First-principles data

Crystal & Space group & Case & Theory & Result \\
\hline
WPd3 & No. 139 & at 2.5 GPa & r2SCAN & lowest ω_opt(Γ) (< 0 if imaginary) 122.7 cm⁻¹ \\
Cu3Ag & No. 139 & - & r2SCAN & lowest ω_opt(Γ) (< 0 if imaginary) 120.1 cm⁻¹ \\
Hf2Cr3Mn & No. 166 & - & HSE06 & lowest ω_opt(Γ) (< 0 if imaginary) 162.1 cm⁻¹ \\
Te2Se & No. 186 & +3% uniaxial strain along [1-100] & PET-OMat-S+D3(BJ) (machine-learned potential) & lowest ω_opt(Γ) (< 0 if imaginary) 23.27 cm⁻¹ \\
Ca2AuAs & No. 225 & - & r2SCAN & lowest ω_opt(Γ) (< 0 if imaginary) 67.82 cm⁻¹ \\
ordered Sn0.25Ge0.125Si0.625 & No. 160 & - & PET-OMat-S (machine-learned potential) & lowest ω_opt(Γ) (< 0 if imaginary) 44.79 cm⁻¹ \\
Ba2SnPbO6 & No. 12 & -2% uniaxial strain along [100] & MACE-MPA-0 (machine-learned potential) & lowest ω_opt(Γ) (< 0 if imaginary) 33.68 cm⁻¹ \\
Ta4GaZnC2 & No. 187 & - & PBEsol & lowest ω_opt(Γ) (< 0 if imaginary) 57.43 cm⁻¹; ρph(300 K) in the ab plane 21.18 μΩ·cm; phonon-limited resistivity along the c axis at 300 K 70.88 μΩ·cm; λep 0.341; electronic MFP λe (T = 300 K) 7.645 nm \\
VIr2Zn & No. 123 & -1% biaxial strain in the (001) plane & PBEsol & lowest ω_opt(Γ) (< 0 if imaginary) 88.22 cm⁻¹ \\
In4NSbPAs & No. 8 & +1.5% uniaxial strain along [010], other dimensions held & PBEsol & lowest ω_opt(Γ) (< 0 if imaginary) 38.14 cm⁻¹ \\
PtSSe & No. 166 & - & r²SCAN+D3(BJ) & lowest ω_opt(Γ) (< 0 if imaginary) 30.85 cm⁻¹ \\
chalcopyrite zinc tin nitride & - & -0.5% biaxial strain in the (001) plane & HSE06 & lowest ω_opt(Γ) (< 0 if imaginary) 146.1 cm⁻¹ \\